Simulation summary

IrRbS2 (P-3m1, trigonal) was studied in DFT-PBEsol, where its heat of formation equals -0.73 eV per atom. InRbBr3 (Imm2, orthorhombic) was studied in DFT-PBEsol, where its static dielectric constant equals 6.0. MgCaO2 (Pmmn, orthorhombic) (biaxially strained by +2.4% in the (001) plane, cell otherwise fixed) was studied in AM05, where its calculated min. direct gap equals 3.757 eV. Within DFT-PBEsol, TiV2WN4 (P3m1) (remark: without LO-TO splitting) is found to have a highest optical phonon frequency at Γ of 664 cm-1. Within MS-PBEl, BaSiCl4F2 (I4/mmm, tetragonal) (remark: doubtful: the cell and its end members may not have kept one structure) is found to have an alloy formation enthalpy from the Fm-3m parent compounds BaSiF6 and BaSiCl6 of -13.22 meV atom⁻¹. Within TASK, Pd4Ti (I4/m, tetragonal) is found to have a mean density of states in a window of roughly ±0.2 eV centred on EF of 0.894 states/eV per atom. ordered Ta0.5Nb0.5W2 (Cmm2, orthorhombic) was studied in vdW-DF2, where its heat of formation equals -0.03 eV per atom. Within r2SCAN+D4, ordered Zn0.5Cd0.5Ga2O4 (C2/m, monoclinic) is found to have an alloy formation enthalpy from the Imma parent compounds ZnGa2O4 and CdGa2O4 of 12.52 meV atom⁻¹. Within DFT-HSE06, Y2O2Te (I4/mmm, tetragonal) is found to have a calculated min. direct gap of 3.039 eV. Within DFT-HSE06, A15 Mo3Pt (Pm-3n) (remark: doubtful: it includes the strain energy of another functional's geometry) is found to have a heat of formation of -0.06 eV per atom. Within DFT-PBEsol, MoWZr (I4mm, tetragonal) (remark: without LO-TO splitting) is found to have a highest optical phonon frequency at Γ of 250 cm-1. TiW3C4 (Pmm2, orthorhombic) was studied in DFT-r2SCAN, where its electron-phonon coupling parameter equals 1.056 and its mean free path le of conduction electrons at 300 K equals 2.583 nm.